Simulation summary

| Crystal | Space group | System | Functional | Remark | Result | lab value |
|---|---|---|---|---|---|---|
| InGa3AlP5 | R3m | - | DFT-r2SCAN | without LO-TO splitting | maximum zone-center phonon frequency (no LO-TO splitting) 453 1/cm | - |
| ZrTe2 | P63mc | - | r2SCAN+D3(BJ) | - | V/N 31.5 Å³/atom | - |
| anti-NiAs-type NbN | - | - | optB88-vdW | - | density of states within about 0.4 eV of the Fermi energy 0.231 states/eV per atom | - |
| Mg3SnO | Pm-3m | - | DFT-HSE06 | - | V/N 16.4 Å³/atom | - |
| GeAs2Te4 | R-3m | -2.4% strain applied along the [1-100] axis | rVV10 | - | V/N 29.0 Å³/atom | - |
| VP | I41md | - | DFT-r2SCAN | - | calculated density 5.163 g/cc; average nearest-neighbor distance 2.376 Å; lattice constant a 3.154 Å; lattice parameter c 10.59 Å; mean distance d_avg of the 6 nearest atoms from the V site 2.388 Å | VP (P63/mmc): density 5 g/cm³ (X-ray) |
| Ta2IrPtCu2Al2 | P-4m2 | in the unit cell of Zr2IrPtCu2Al2 | DFT-PBEsol | - | density of states within about 0.2 eV of the Fermi energy 0.409 states/eV per atom | - |
| InGa3NAs3 | Pm | - | MS-PBEl | - | formation energy from the elements -0.14 eV atom⁻¹ | - |